Relaxed structures from a DFT study of interstitial Fe in GaAl7N8 (Cm)

They can include metastable forms and reference structures, such as a clean host or a free molecule. Learned potentials proposed many of the starting structures, and made any amorphous part.

A periodic cell (Al28FeGa4N32, charge -4), relaxed in DD-RSH-CAM with forces of up to 0.15 eV/Å left:
65
Lattice="-5.0094 -6.2314 -5.3961 5.0094 -6.2314 5.3961 -5.0098 -6.2314 5.3975" pbc="T T T"
Al -4.926 -7.784 -2.728
N -4.328 -6.233 -1.915
Al -2.477 -9.337 -1.79
Al -2.467 -3.139 -1.782
N -4.362 -9.257 -1.719
Al -2.339 -6.256 -1.727
N -6.913 -12.465 0.029
Al -5.008 -12.465 0.006
N -6.987 -9.296 0.019
Ga -5.067 -9.282 0.049
N -1.911 -9.347 0.019
Al -0.009 -9.34 0.035
Al -4.63 -6.229 0.021
N -1.908 -3.121 0.025
Al -0.004 -3.121 0.046
N -2.593 -6.227 0.116
N -4.416 -10.896 0.844
Al -7.53 -10.873 0.894
Al -2.52 -10.917 0.896
N 0.612 -10.913 0.865
N 0.603 -1.541 0.859
Al -2.523 -7.821 0.973
Al -2.529 -4.639 0.979
N -4.399 -7.854 1.052
N 0.648 -8.153 1.177
N 0.653 -4.284 1.207
Fe 0.699 -6.216 1.461
N -6.925 -14.062 2.63
Al -5.017 -13.995 2.639
Al -4.984 -10.925 2.626
N -1.8 -14.077 2.656
N -6.89 -10.894 2.661
Al 0.085 -10.914 2.67
N -1.796 -10.849 2.652
Al -0.047 -7.933 2.821
Al -4.992 -7.82 2.769
N -1.93 -7.828 2.787
N -1.935 -4.632 2.792
Al -0.054 -4.52 2.836
N -4.016 -12.463 3.01
Al 2.435 -6.234 3.418
N -4.404 -15.516 3.626
Al -2.518 -15.514 3.638
Al -2.269 -12.461 3.564
N -4.405 -9.414 3.631
Al -2.516 -9.412 3.628
N -4.362 -6.231 3.577
Al -2.479 -6.231 3.631
N 0.518 -6.229 3.613
N 0.655 -9.431 3.663
Ga -4.896 -12.536 4.771
N -1.562 -12.464 5.312
N -1.978 -9.403 5.399
Ga -0.058 -9.406 5.437
N 3.005 -6.232 5.352
Ga 4.954 -6.227 5.373
N 0.588 -7.799 6.247
Al -2.533 -7.832 6.271
Al 2.485 -7.778 6.296
Al -2.529 -13.834 6.357
Al -2.532 -11.087 6.351
N 0.605 -10.834 6.443
N -1.824 -14.073 8.184
N -1.823 -10.863 8.182
Al 0.016 -10.874 8.161

A periodic cell (Al28FeGa4N32, charge -4), relaxed in DD-RSH-CAM:
65
Lattice="-5.0094 -6.2314 -5.3961 5.0094 -6.2314 5.3961 -5.0098 -6.2314 5.3975" pbc="T T T"
Al -4.955 -7.808 -2.755
N -4.418 -6.23 -1.954
Al -2.505 -9.358 -1.811
Al -2.502 -6.319 -1.821
Al -2.453 -3.163 -1.774
N -4.394 -9.268 -1.701
N -6.917 -12.468 0.018
Al -5.008 -12.478 0.044
Ga -0.04 -12.427 -0.025
N -1.946 -9.369 0.016
N -6.968 -9.318 0.027
Al -0.025 -9.265 -0.024
N -2.696 -6.258 0.025
Al -4.687 -6.233 0.002
Al 0.029 -3.169 0.049
N -1.893 -3.145 0.031
Ga -5.056 -9.324 0.073
N 0.578 -1.528 0.833
Al -7.525 -10.884 0.898
N -4.411 -10.928 0.902
Al -2.521 -10.928 0.892
N 0.61 -10.856 0.859
Al -2.565 -7.833 0.935
Al -2.499 -4.694 0.939
N 0.714 -8.039 1.082
N -4.441 -7.851 1.055
N 0.896 -4.145 1.27
Fe 0.764 -6.043 1.373
N -6.992 -14.095 2.582
N -1.819 -10.858 2.645
Al 0.05 -10.887 2.645
N -1.821 -14.067 2.668
N -6.88 -10.947 2.695
Al -4.951 -10.937 2.703
Al -0.011 -7.857 2.746
N -1.907 -7.818 2.729
Al -5.046 -13.994 2.769
Al -4.98 -7.826 2.789
N -1.915 -4.645 2.761
Al -0.031 -4.544 2.809
N -4.092 -12.447 3.241
Al 2.47 -6.241 3.481
N -4.362 -15.572 3.607
Al -2.503 -15.536 3.629
Al -2.306 -12.456 3.569
N -4.375 -9.398 3.638
Al -2.486 -9.393 3.601
N 0.667 -9.391 3.608
N -4.338 -6.242 3.571
Al -2.456 -6.235 3.611
N 0.555 -6.234 3.652
Ga -5.296 -12.749 4.904
N -1.649 -12.454 5.33
N -1.895 -9.36 5.349
Ga 0.015 -9.347 5.423
N 3.02 -6.247 5.371
Al -2.558 -7.849 6.235
N 0.605 -7.774 6.326
Al 2.497 -7.8 6.313
Al -2.46 -13.887 6.379
Al -2.361 -10.946 6.38
N 0.596 -10.844 6.406
N -1.817 -14.085 8.201
N -1.768 -10.886 8.216
Al 0.068 -10.886 8.154

A periodic cell (Al28FeGa4N32, charge -1, net moment 3 μB), relaxed in DD-RSH-CAM with forces of up to 0.16 eV/Å left:
65
Lattice="-5.0094 -6.2314 -5.3961 5.0094 -6.2314 5.3961 -5.0098 -6.2314 5.3975" pbc="T T T"
Al -4.926 -7.798 -2.668
Al -2.376 -3.181 -1.898
Al -7.513 -9.354 -1.792
N -4.353 -9.366 -1.839
Al -2.464 -9.355 -1.812
N -4.399 -6.219 -1.809
Al -2.506 -6.233 -1.807
N -6.973 -9.357 0.005
Ga -5.024 -9.308 -0.022
N -1.892 -9.35 -0.009
N -1.983 -6.221 -0.004
Ga -0.049 -6.234 0
N -1.879 -3.096 -0.003
Al -5.029 -12.399 0.073
Al -7.515 -10.915 0.899
Al -2.511 -10.933 0.871
N 0.63 -10.884 0.887
N -4.399 -10.833 0.889
Al -2.518 -7.793 0.873
N 0.593 -7.807 0.893
N -4.397 -7.747 0.886
Al -2.526 -4.647 0.89
N 0.603 -1.58 0.923
N 0.536 -4.679 0.956
N -4.013 -13.466 1.201
N -6.923 -14.011 2.706
Al -4.978 -14.01 2.654
N -6.849 -10.971 2.66
Al -4.968 -10.94 2.672
N -1.9 -10.93 2.667
Al 0.017 -10.909 2.667
Al -4.992 -7.774 2.659
N -1.925 -7.818 2.676
Al -0.039 -7.833 2.655
N -1.906 -4.671 2.704
Al -0.013 -4.678 2.721
N -1.775 -14.047 2.81
N 0.753 -9.383 3.323
Al -2.563 -9.387 3.537
N -4.464 -9.345 3.546
N -4.353 -6.238 3.525
N -4.399 -15.578 3.595
Al -2.514 -12.481 3.585
N -4.401 -12.448 3.625
Al -2.474 -6.246 3.578
N 0.608 -6.235 3.595
Al 2.541 -6.214 3.564
Fe 1.149 -8.076 4.767
N -2.261 -9.466 5.348
N 3.171 -6.192 5.332
Al -4.997 -15.58 5.391
N -1.923 -12.485 5.393
Al -0.011 -12.468 5.377
Al -4.949 -9.361 5.389
Ga -4.938 -6.22 5.352
N -1.92 -6.239 5.395
Ga -0.359 -9.405 5.744
Al -2.526 -14.031 6.289
Al -2.611 -10.991 6.305
N 0.6 -11.011 6.325
Al -2.496 -7.824 6.288
Al 2.745 -7.682 6.429
N -1.867 -14.007 8.059
N -1.893 -10.906 8.065
Al 0.016 -10.905 8.086

A periodic cell (Al28FeGa4N32, charge +3, net moment 5 μB), relaxed in DD-RSH-CAM with forces of up to 0.15 eV/Å left:
65
Lattice="-5.0094 -6.2314 -5.3961 5.0094 -6.2314 5.3961 -5.0098 -6.2314 5.3975" pbc="T T T"
Al -4.76 -7.63 -2.607
N -4.414 -9.358 -1.907
Al -2.461 -9.357 -1.806
Al -2.448 -6.201 -1.799
Al -2.462 -3.128 -1.826
N -4.35 -6.138 -1.744
N -6.967 -9.358 0.023
Ga -5.024 -9.359 -0.009
N -1.914 -9.359 -0.01
Al -0.017 -9.358 0.028
N -1.933 -6.259 -0.011
N -1.854 -3.128 0.052
Al -2.621 -4.799 0.838
N -4.388 -10.957 0.867
Al -7.508 -10.92 0.921
Al -2.496 -10.903 0.883
N 0.624 -10.891 0.92
N -4.388 -7.761 0.867
Al -2.496 -7.814 0.883
N 0.624 -7.825 0.92
N 0.594 -4.608 0.937
N 0.594 -1.645 0.936
Fe -0.979 -3.133 1.788
Al -4.977 -10.934 2.639
Al -4.977 -7.784 2.639
N -1.845 -14.083 2.67
N -6.948 -14.015 2.696
Al -5.039 -14.025 2.715
N -6.867 -10.906 2.702
N -1.867 -10.934 2.672
Al 0.026 -10.884 2.692
N -1.867 -7.783 2.672
Al 0.026 -7.834 2.692
N -1.848 -4.636 2.67
Al 0.263 -4.855 2.79
N -4.371 -12.476 3.546
N -4.337 -9.359 3.453
Al -2.441 -9.359 3.515
N -4.371 -6.241 3.546
N -4.469 -15.59 3.609
Al -2.481 -12.456 3.59
N 0.653 -9.359 3.574
Al -2.481 -6.261 3.589
Al 2.563 -6.287 3.599
Al -2.63 -15.59 3.724
N 0.661 -6.35 3.653
Al -4.726 -9.357 5.187
Ga -5.003 -12.485 5.388
N -1.918 -12.481 5.384
Al -0.024 -12.466 5.408
N -1.998 -9.358 5.358
Ga -0.029 -9.358 5.379
Al -0.024 -6.252 5.409
Ga -5.002 -6.232 5.388
N -1.918 -6.236 5.384
N 3.078 -6.228 5.386
Al 2.392 -7.689 6.236
Al -2.499 -14.029 6.317
Al -2.47 -10.921 6.285
N 0.558 -10.942 6.33
Al -2.471 -7.796 6.286
N 0.56 -7.775 6.331
N -1.857 -14.043 8.098
N -1.942 -10.934 8.093
Al -0.031 -10.924 8.111

A periodic cell (Al28FeGa4N32, charge +3, net moment 5 μB), relaxed in HSE06 with forces of up to 0.12 eV/Å left:
65
Lattice="-5.0094 -6.2314 -5.3961 5.0094 -6.2314 5.3961 -5.0098 -6.2314 5.3975" pbc="T T T"
Al -5.116 -7.685 -2.643
N -4.355 -9.346 -1.871
N -4.404 -6.218 -1.799
Al -2.514 -6.216 -1.805
Al -2.276 -9.346 -1.599
N -6.86 -12.356 -0.059
N -1.952 -12.46 0.003
Al -4.954 -12.426 -0.009
Ga -0.016 -12.425 -0.014
N -6.951 -9.346 -0.022
Ga -5.014 -9.346 0.036
Al -4.954 -6.267 -0.009
Ga -0.016 -6.268 -0.014
N -1.952 -6.233 0.003
N -1.954 -3.115 -0.014
N -1.84 -9.346 0.133
Al -7.503 -10.876 0.909
N -4.37 -10.919 0.915
N 0.63 -10.897 0.942
N -4.37 -7.774 0.915
N 0.63 -7.796 0.942
Al -2.539 -4.674 0.885
N 0.646 -4.614 0.933
N 0.646 -1.616 0.932
Al -2.486 -10.915 0.96
Al -2.486 -7.778 0.96
Fe 1.501 -3.115 1.796
N -6.937 -14.057 2.682
Al -4.989 -14.022 2.705
N -1.949 -14.032 2.679
N -6.906 -10.913 2.694
Al -5.013 -10.911 2.683
N -1.901 -10.908 2.747
Al -0.003 -10.893 2.716
Al -5.013 -7.782 2.684
N -1.901 -7.785 2.747
Al -0.003 -7.8 2.716
N -1.949 -4.661 2.679
Al -0.107 -4.777 2.753
N -4.458 -15.578 3.622
Al -2.544 -15.578 3.595
N -4.408 -12.462 3.567
Al -2.519 -12.474 3.576
N -4.426 -9.346 3.566
Al -2.531 -9.346 3.596
N 0.606 -9.346 3.57
Al 2.497 -9.346 3.566
N -4.408 -6.231 3.567
Al -2.519 -6.219 3.576
N 0.605 -6.243 3.597
Al 2.495 -6.245 3.592
N -1.85 -12.568 5.338
Al -5.119 -9.346 5.267
Ga 0.017 -9.346 5.392
Al -4.948 -15.578 5.461
N -1.991 -9.346 5.457
Al -2.293 -11.077 6.206
Al -2.293 -7.615 6.206
Al -2.493 -14.048 6.305
N 0.569 -10.944 6.313
Al 2.471 -7.788 6.281
N 0.569 -7.749 6.313
N -1.897 -14.012 8.09
N -1.928 -10.868 8.078
Al 0.02 -10.902 8.101

A periodic cell (Al28FeGa4N32, charge +2, net moment 4 μB), relaxed in HSE06 with forces of up to 0.17 eV/Å left:
65
Lattice="-5.0094 -6.2314 -5.3961 5.0094 -6.2314 5.3961 -5.0098 -6.2314 5.3975" pbc="T T T"
Al -4.843 -7.643 -2.599
N -4.395 -9.359 -1.87
Al -2.469 -9.359 -1.807
Al -2.452 -6.208 -1.801
N -4.355 -6.146 -1.753
Al -2.474 -3.127 -1.832
N -6.961 -9.359 0.024
Ga -5.019 -9.359 -0.006
N -1.904 -9.359 -0.009
Al -0.006 -9.359 0.018
N -1.932 -6.252 -0.007
N -1.87 -3.127 -0.014
N -4.386 -10.959 0.868
Al -7.504 -10.929 0.908
Al -2.492 -10.908 0.886
N 0.625 -10.895 0.914
N -4.386 -7.759 0.868
Al -2.492 -7.81 0.886
N 0.625 -7.823 0.914
Al -2.561 -4.747 0.858
N 0.593 -4.616 0.921
N 0.593 -1.639 0.92
Fe -0.9 -3.127 1.813
Al -4.983 -10.937 2.636
Al -4.983 -7.78 2.636
N -6.93 -14.018 2.7
Al -5.024 -14.027 2.71
N -1.872 -14.047 2.704
N -6.873 -10.91 2.689
N -1.87 -10.93 2.677
Al 0.022 -10.886 2.688
N -1.87 -7.787 2.677
Al 0.022 -7.832 2.688
N -1.872 -4.671 2.704
Al 0.166 -4.844 2.798
N -4.345 -9.359 3.448
Al -2.448 -9.359 3.529
N -4.378 -6.247 3.55
N -4.453 -15.59 3.605
N -4.378 -12.47 3.55
Al -2.486 -12.457 3.595
N 0.641 -9.359 3.565
Al -2.486 -6.261 3.595
N 0.654 -6.34 3.643
Al 2.557 -6.279 3.595
Al -2.598 -15.59 3.695
Al -4.84 -9.359 5.165
Ga -5.004 -12.478 5.388
N -1.907 -12.464 5.392
Al -0.007 -12.45 5.412
N -1.979 -9.359 5.362
Ga -0.019 -9.359 5.381
N -1.907 -6.254 5.392
Al -0.007 -6.267 5.412
Ga -5.004 -6.239 5.388
N 3.078 -6.234 5.389
Al -2.495 -14.02 6.304
Al -2.489 -10.911 6.295
N 0.591 -10.931 6.329
Al -2.489 -7.807 6.295
N 0.591 -7.787 6.329
Al 2.448 -7.739 6.254
N -1.864 -14.039 8.085
N -1.921 -10.931 8.096
Al -0.014 -10.922 8.106

A periodic cell (Al28FeGa4N32, net moment 2 μB), relaxed in HSE06 with forces of up to 0.20 eV/Å left:
65
Lattice="-5.0094 -6.2314 -5.3961 5.0094 -6.2314 5.3961 -5.0098 -6.2314 5.3975" pbc="T T T"
Al -4.968 -7.797 -2.676
Al -2.405 -3.205 -1.882
Al -7.52 -9.355 -1.781
N -4.372 -9.349 -1.83
Al -2.481 -9.344 -1.795
N -4.405 -6.239 -1.799
Al -2.507 -6.244 -1.801
Al -5.048 -12.436 0.029
N -6.966 -9.354 0.014
N -1.897 -9.351 0.004
Al 0.009 -9.355 0.01
Ga -5.016 -9.344 -0.004
Al -5.004 -6.231 -0.001
N -1.96 -6.226 0
Ga -0.011 -6.217 0.009
N -1.907 -3.119 0.003
Al -7.521 -10.918 0.901
N -4.394 -10.915 0.911
Al -2.509 -10.904 0.898
N 0.609 -10.903 0.897
N -4.397 -7.758 0.906
Al -2.51 -7.794 0.886
N 0.602 -7.809 0.898
Al -2.512 -4.664 0.901
N 0.606 -4.631 0.921
N 0.608 -1.591 0.92
N -6.913 -14.023 2.708
N -6.852 -10.974 2.669
Al -4.966 -10.932 2.692
N -1.911 -10.916 2.697
Al -0.005 -10.941 2.671
Al -4.996 -7.787 2.683
N -1.923 -7.801 2.683
Al -0.042 -7.807 2.656
N -1.91 -4.664 2.7
Al -0.007 -4.651 2.695
Al -5.009 -14.012 2.753
N -1.844 -14.03 2.777
N 0.685 -9.429 3.4
N -4.381 -6.237 3.545
N 0.603 -6.17 3.549
Al 2.547 -6.168 3.546
N -4.408 -15.582 3.615
N -4.373 -12.459 3.598
Al -2.485 -12.463 3.62
Al -2.519 -9.353 3.579
N -4.424 -9.349 3.589
Al -2.484 -6.237 3.586
Fe 1.272 -7.877 4.547
N -1.9 -12.46 5.413
N -1.989 -9.356 5.392
Ga -0.08 -9.389 5.417
Al -5.007 -9.346 5.394
Ga -5.008 -6.242 5.375
N -1.923 -6.235 5.394
N 3.061 -6.229 5.393
Al -2.516 -14.019 6.3
Al -2.515 -10.914 6.305
N 0.607 -10.938 6.315
Al -2.505 -7.786 6.306
Al 2.585 -7.774 6.424
N 0.671 -7.671 6.466
N -1.884 -14.016 8.078
N -1.865 -10.874 8.08
Al 0.029 -10.896 8.097

A periodic cell (Al28FeGa4N32, charge -1, net moment 1 μB), relaxed in HSE06 with forces of up to 0.27 eV/Å left:
65
Lattice="-5.0094 -6.2314 -5.3961 5.0094 -6.2314 5.3961 -5.0098 -6.2314 5.3975" pbc="T T T"
Al -4.96 -7.793 -2.688
N -4.364 -9.357 -1.845
Al -2.469 -9.352 -1.813
Al -7.505 -9.35 -1.796
N -4.405 -6.227 -1.812
Al -2.505 -6.223 -1.81
Al -2.396 -3.141 -1.846
N -6.933 -12.455 0.011
N -6.959 -9.351 0.002
Ga -5.016 -9.309 -0.023
N -1.883 -9.345 -0.012
Al -5.009 -6.25 -0.021
N -1.953 -6.235 -0.016
N -1.851 -3.136 0.013
Al -5.05 -12.34 0.059
Al -7.52 -10.898 0.915
Al -2.491 -10.909 0.882
N 0.625 -10.89 0.897
N -4.381 -10.832 0.904
N -4.389 -7.759 0.886
Al -2.512 -7.793 0.867
N 0.613 -7.796 0.865
Al -2.488 -4.678 0.9
N 0.569 -4.672 0.937
N 0.606 -1.582 0.919
N -4.162 -13.593 1.091
Al -0.055 -7.811 2.598
N -6.928 -14.005 2.707
Al -4.997 -14.047 2.664
N -1.825 -14.037 2.749
N -6.855 -10.939 2.679
Al -4.967 -10.92 2.685
N -1.896 -10.917 2.68
Al 0.015 -10.906 2.676
Al -4.969 -7.778 2.67
N -1.933 -7.801 2.664
N -1.89 -4.674 2.71
Al 0 -4.678 2.709
N 0.729 -9.365 3.304
N -4.358 -6.236 3.548
N -4.381 -15.586 3.624
N -4.382 -12.459 3.582
Al -2.495 -12.475 3.584
Al -2.52 -9.367 3.566
N -4.426 -9.345 3.572
Al -2.479 -6.237 3.587
N 0.6 -6.224 3.589
Al 2.545 -6.24 3.584
Fe 0.908 -8.059 4.668
Al -4.986 -15.584 5.396
Ga -5.029 -12.46 5.368
N -1.907 -12.474 5.39
Al -4.958 -9.361 5.394
N -2.167 -9.417 5.384
Ga -4.959 -6.226 5.366
N 3.145 -6.198 5.365
Ga -0.278 -9.46 5.858
Al -2.505 -14.024 6.294
Al -2.575 -10.968 6.314
Al -2.512 -7.804 6.302
Al 2.651 -7.742 6.347
N 0.657 -11.074 6.353
N -1.842 -14.006 8.06
N -1.904 -10.922 8.091
Al 0.01 -10.895 8.1

A periodic cell (Al28FeGa4N32, charge -2, net moment 2 μB), relaxed in HSE06 with forces of up to 0.19 eV/Å left:
65
Lattice="-5.0094 -6.2314 -5.3961 5.0094 -6.2314 5.3961 -5.0098 -6.2314 5.3975" pbc="T T T"
Al -4.935 -7.787 -2.69
N -4.365 -9.358 -1.846
Al -2.469 -9.354 -1.811
Al -7.502 -9.349 -1.791
N -4.416 -6.212 -1.809
Al -2.52 -6.205 -1.79
Al -2.394 -3.124 -1.837
N -6.927 -12.462 0.015
N -6.957 -9.354 0.007
N -1.885 -9.354 -0.004
Ga -5.02 -9.299 -0.027
N -1.95 -6.23 -0.004
N -1.816 -3.138 0.013
Al -5.033 -12.345 0.053
Al -7.514 -10.905 0.918
Al -2.501 -10.935 0.872
N 0.633 -10.89 0.907
N -4.391 -10.815 0.893
N -4.387 -7.751 0.874
Al -2.511 -7.791 0.863
N 0.609 -7.797 0.882
Al -2.491 -4.668 0.899
N 0.56 -4.692 0.939
N 0.623 -1.576 0.915
N -4.065 -13.493 1.098
Al -5.024 -14.11 2.579
Al -0.05 -7.809 2.625
N -6.863 -10.931 2.686
Al -4.976 -10.933 2.676
N -1.903 -10.929 2.665
Al 0.008 -10.899 2.683
Al -4.969 -7.766 2.657
N -1.934 -7.801 2.663
N -1.887 -4.67 2.713
Al -0.001 -4.676 2.706
N -6.979 -13.98 2.755
N -1.8 -14.048 2.752
N 0.726 -9.364 3.313
Al -2.534 -9.378 3.545
N -4.441 -9.344 3.54
N -4.353 -6.222 3.531
N -4.4 -12.479 3.569
Al -2.513 -12.493 3.561
Al 2.529 -6.259 3.586
Al -2.477 -6.235 3.586
N 0.593 -6.217 3.591
N -4.362 -15.587 3.661
Fe 0.897 -8.104 4.702
N -2.243 -9.452 5.344
N 3.182 -6.195 5.341
Al -4.985 -15.585 5.408
Ga -5.033 -12.473 5.355
N -1.917 -12.484 5.377
Al -0.006 -12.466 5.372
Al -4.911 -9.366 5.384
Ga -4.932 -6.222 5.354
Ga -0.352 -9.403 6.025
Al -2.508 -14.025 6.288
N 0.666 -11.08 6.338
Al -2.586 -10.982 6.306
Al -2.47 -7.836 6.316
Al 2.694 -7.734 6.339
N -1.837 -14.003 8.044
N -1.923 -10.938 8.094
Al 0.004 -10.856 8.078

A periodic cell (Al28FeGa4N32, charge +1, net moment 3 μB), relaxed in HSE06:
65
Lattice="-5.0094 -6.2314 -5.3961 5.0094 -6.2314 5.3961 -5.0098 -6.2314 5.3975" pbc="T T T"
Al -5.006 -7.781 -2.691
Al -7.471 -9.358 -1.807
Al -2.488 -9.357 -1.802
N -4.382 -9.343 -1.846
N -4.432 -6.219 -1.794
Al -2.558 -6.22 -1.736
N -6.942 -9.322 -0.011
Ga -5 -9.33 -0.008
N -1.898 -9.341 -0.005
Al 0 -9.348 0.008
N -1.944 -6.22 0.013
N -1.898 -3.1 -0.005
Al 0.001 -3.09 0.008
N -4.388 -10.927 0.915
Al -2.48 -10.892 0.897
N 0.598 -10.869 0.925
Al -7.556 -10.834 0.864
Al -2.491 -7.786 0.901
N 0.627 -7.816 0.886
N -4.383 -7.749 0.913
Al -2.491 -4.654 0.901
N 0.627 -4.623 0.887
N 0.599 -1.569 0.924
Fe -5.98 -12.451 1.787
N -6.909 -14.041 2.72
N -1.903 -14.017 2.697
N -6.909 -10.863 2.72
N -1.903 -10.886 2.697
Al 0.003 -10.89 2.706
Al -4.991 -7.755 2.688
N -1.872 -7.777 2.684
Al 0.021 -7.789 2.656
N -1.872 -4.663 2.683
Al 0.021 -4.65 2.656
Al -4.886 -14.137 2.769
Al -4.886 -10.765 2.769
N -4.38 -12.451 3.546
N 0.65 -6.219 3.494
N -4.363 -15.641 3.631
Al -2.467 -12.452 3.594
N -4.363 -9.261 3.631
Al -2.462 -9.314 3.589
N 0.627 -9.328 3.55
Al 2.521 -9.315 3.594
N -4.375 -6.219 3.554
Al -2.48 -6.22 3.562
Al 2.549 -6.22 3.552
Al 0.136 -6.219 5.235
N -1.905 -6.22 5.346
Ga -5.007 -12.451 5.389
N -1.896 -12.452 5.394
Al 0.004 -12.451 5.406
N -1.933 -9.35 5.385
Ga 0.01 -9.34 5.388
N 3.05 -6.22 5.374
Al -2.489 -14.001 6.288
Al -2.49 -10.902 6.288
N 0.627 -10.921 6.309
Al -2.546 -7.837 6.26
Al 2.53 -7.779 6.293
N 0.621 -7.743 6.311
N -1.876 -14.01 8.079
N -1.876 -10.893 8.08
Al 0.019 -10.915 8.084
Ga 0 -12.451 10.778

A periodic cell (Al28FeGa4N32, charge +3, net moment 1 μB), relaxed in DD-RSH-CAM with forces of up to 0.29 eV/Å left:
65
Lattice="-5.0094 -6.2314 -5.3961 5.0094 -6.2314 5.3961 -5.0098 -6.2314 5.3975" pbc="T T T"
Al -5.078 -7.728 -2.666
N -4.314 -9.346 -1.921
N -4.412 -6.231 -1.802
Al -2.531 -6.224 -1.809
Al -2.351 -9.346 -1.542
N -6.864 -12.337 -0.069
Al -0.075 -3.115 -0.079
N -1.948 -12.46 -0.001
Al -4.961 -12.424 -0.012
Ga -0.008 -12.433 -0.01
N -6.945 -9.347 -0.033
Ga -5.004 -9.346 0.026
Al -4.961 -6.269 -0.012
N -1.948 -6.233 -0.001
N -1.941 -3.115 -0.014
Al 0.056 -9.346 0.059
N -1.841 -9.346 0.157
Al -7.503 -10.866 0.908
N -4.37 -10.92 0.916
N 0.629 -10.895 0.944
N -4.37 -7.773 0.916
N 0.629 -7.798 0.944
Al -2.533 -4.668 0.886
Al -2.486 -10.922 0.973
Al -2.486 -7.771 0.973
N 0.689 -4.567 0.959
N 0.689 -1.663 0.959
N -6.989 -14.102 2.655
Al -5.008 -14.032 2.696
N -1.93 -14.036 2.671
N -6.912 -10.92 2.694
Al -5.017 -10.908 2.69
Al -0.005 -10.899 2.722
Al -5.017 -7.785 2.69
Al -0.005 -7.794 2.722
N -1.929 -4.657 2.671
Al -0.069 -4.734 2.73
N -1.907 -10.907 2.761
N -1.907 -7.786 2.761
N -4.461 -15.578 3.616
Al -2.538 -15.578 3.581
N -4.417 -12.471 3.561
Al -2.515 -12.492 3.562
N -4.437 -9.346 3.583
Al -2.549 -9.346 3.609
N 0.598 -9.347 3.576
Al 2.501 -9.347 3.575
N -4.417 -6.222 3.561
Al -2.515 -6.201 3.563
N 0.597 -6.231 3.594
Al 2.478 -6.237 3.588
N -1.854 -12.587 5.327
Ga -5.018 -12.491 5.388
Ga 0.005 -9.346 5.403
N -2.037 -9.346 5.503
Al -2.366 -11.122 6.173
Al -2.366 -7.571 6.173
Al -2.493 -14.058 6.304
N 0.567 -10.946 6.312
Al 2.476 -7.793 6.282
N 0.567 -7.747 6.312
Fe -3.267 -9.347 7.198
N -1.903 -14.004 8.091
Al 0.001 -10.892 8.092
N -1.98 -10.822 8.051

A periodic cell (Al28FeGa4N32, charge +3, net moment 5 μB), relaxed in DD-RSH-CAM with forces of up to 0.11 eV/Å left:
65
Lattice="-5.0094 -6.2314 -5.3961 5.0094 -6.2314 5.3961 -5.0098 -6.2314 5.3975" pbc="T T T"
Al -5.117 -7.689 -2.645
N -4.343 -9.346 -1.877
N -4.406 -6.223 -1.802
Al -2.515 -6.222 -1.808
Al -2.275 -9.346 -1.581
N -6.857 -12.349 -0.065
N -1.955 -12.457 0.003
Al -4.95 -12.42 -0.011
Ga -0.011 -12.433 -0.01
N -6.952 -9.346 -0.027
Ga -5.006 -9.346 0.027
Al -4.95 -6.272 -0.011
Ga -0.011 -6.259 -0.01
N -1.955 -6.236 0.003
N -1.953 -3.115 -0.014
N -1.838 -9.346 0.142
Al 0.063 -9.346 0.067
Al -7.502 -10.872 0.907
N -4.369 -10.92 0.919
N 0.632 -10.895 0.944
N -4.369 -7.773 0.919
N 0.632 -7.798 0.944
Al -2.544 -4.675 0.882
N 0.659 -4.608 0.938
N 0.659 -1.622 0.938
Al -2.486 -10.915 0.968
Al -2.486 -7.778 0.968
Fe 1.547 -3.115 1.799
N -6.948 -14.071 2.674
Al -4.998 -14.024 2.702
N -1.946 -14.034 2.674
N -6.908 -10.914 2.693
Al -5.014 -10.911 2.686
Al -0.002 -10.893 2.717
Al -5.014 -7.782 2.686
Al -0.002 -7.8 2.717
N -1.946 -4.659 2.674
N -1.902 -10.911 2.754
N -1.902 -7.782 2.754
Al -0.107 -4.772 2.751
N -4.464 -15.578 3.623
Al -2.55 -15.578 3.591
N -4.41 -12.465 3.563
Al -2.524 -12.481 3.571
N -4.431 -9.346 3.574
Al -2.535 -9.346 3.604
N 0.604 -9.346 3.568
Al 2.493 -9.346 3.566
N -4.41 -6.228 3.563
Al -2.524 -6.212 3.571
N 0.603 -6.239 3.594
Al 2.494 -6.239 3.588
N -1.848 -12.575 5.331
Al -5.119 -9.346 5.274
Ga 0.013 -9.346 5.394
N -2 -9.346 5.471
Al -2.294 -11.092 6.195
Al -2.294 -7.601 6.195
Al -2.492 -14.052 6.304
N 0.565 -10.95 6.311
Al 2.465 -7.787 6.278
N 0.565 -7.743 6.311
N -1.899 -14.011 8.09
N -1.939 -10.854 8.07
Al 0.011 -10.9 8.098
